Task: estimate the DFT (r2SCAN) result for a (101̄)-oriented surface of monoclinic KP₂S₆Sb [P2₁, No. 4].
Answer: VBM depth below vacuum 6.27 eV

Q: What does DFT (r2SCAN) give for the (100) surface of BeHgGe2As4 [I-4]?
A: The VBM depth below vacuum is 5.05 eV.

Task: estimate the DFT (r2SCAN) result for a (001)-oriented surface of tetragonal CaO₅Sr₄ [I4/m, No. 87].
Answer: VBM depth below vacuum 3.80 eV

Q: What does DFT (r2SCAN) give for a (211)-oriented surface of cubic AcAlO₃ [Pm3̄m, No. 221]?
A: The VBM depth below vacuum is 6.17 eV.

Task: estimate the DFT (r2SCAN) result for a (101̄)-oriented surface of monoclinic CsHO₄SiSr [P2₁, No. 4].
Answer: VBM depth below vacuum 3.85 eV

Q: What does DFT (r2SCAN) give for the (011) surface of LaMoO4 [P21/c]?
A: The VBM depth below vacuum is 4.38 eV.

Q: What does DFT (r2SCAN) give for a (010)-oriented surface of brownmillerite In₂O₅Sr₂ [Ima2, No. 46]?
A: The VBM depth below vacuum is 5.71 eV.

Task: estimate the DFT (r2SCAN) result for a (110)-oriented surface of M-LiO₈Ta₃.
Answer: VBM depth below vacuum 8.95 eV

Q: What does r2SCAN+rVV10 give for a (100)-oriented surface of orthorhombic inverse perovskite OSiSr₃?
A: The VBM depth below vacuum is 1.92 eV.

Q: What does DFT (r2SCAN) give for a (001)-oriented surface of orthorhombic barium metasilicate?
A: The VBM depth below vacuum is 5.14 eV.

Q: What does r2SCAN+rVV10 give for a (201̄)-oriented surface of monoclinic Se₃V₂ [C2/m, No. 12]?
A: The VBM depth below vacuum is 5.54 eV.

Task: estimate the DFT (r2SCAN) result for a (101̄0)-oriented surface of trigonal Ba₃N₈O₆P₆ [P3̄, No. 147].
Answer: VBM depth below vacuum 5.25 eV